Simulation summary

| crystal | space group | theory | density of states at the Fermi level [per eV per atom] |
|---|---|---|---|
| Ac₃NpN₄ | Pmn2₁, no. 31 | DFT (r2SCAN) | 0.13 |
| Mg₂ZrZn | Pmmm, no. 47 | DFT (r2SCAN) | 0.46 |
| LaPtSn₂ | Cmcm, no. 63 | DFT (r2SCAN) | 0.38 |
| Ca₂CuAu₃Zn₄ | P4̄m2, no. 115 | DFT (r2SCAN) | 0.39 |
| LaPdAuSn₂ | P2₁/m, no. 11 | DFT (r2SCAN) | 0.44 |
| ordered La₃In₀.₅Ga₀.₅ | P4/mmm, no. 123 | DFT (r2SCAN) | 1.29 |
| Y₂MoRu₃ | R3̄m, no. 166 | DFT (r2SCAN) | 0.66 |
| SrRhPtAl5 | Imm2 | DFT (r2SCAN) | 0.40 |
| YMg₄Pd₁₅ | P4/mmm, no. 123 | DFT (r2SCAN) | 0.86 |
| NdTiGe | P4/nmm | DFT (r2SCAN) | 0.73 |
| FeNi₂Au | I4/mmm, no. 139 | DFT (r2SCAN) | 0.51 |
| CaPd₂Zn₁₀ | Fmmm, no. 69 | DFT (r2SCAN) | 0.35 |
| SrCaAu | I4mm, no. 107 | DFT (r2SCAN) | 0.73 |
| BaPdCuIn | R3m, no. 160 | DFT (r2SCAN) | 0.57 |
| Mg₃Au₁₂In | P4/mmm, no. 123 | DFT (r2SCAN) | 0.29 |
| KPu₂F₈ | C2/m, no. 12 | r²SCAN+U | 0.76 |